First-principles data

formula  system  theory  remark  reaction barrier with respect to the adsorbed initial state [eV]  E<sub>TS</sub> relative to the separated reactants [eV]  transition-state energy relative to the adsorbed products [eV]  overall kinetic barrier (largest E<sub>later</sub> − E<sub>earlier</sub> over all pairs of states, counting desorption) [eV]
α-cristobalite SiO<sub>2</sub>(101) surface with 4.9 single silanol groups/nm²  reaction O-SnBr3* + H2O → O-SnBr2(OH)* + HBr (co-reactant's ligand exchange; following O-H* + SnBr4 → O-SnBr3* + HBr; the grafted Sn is bonded to one O of the surface), slab area 1.63 nm² per cell  RPBE//r²SCAN+rVV10  r2SCAN+rVV10 missed its lab check on barriers  1.05  0.72  0.21  1.05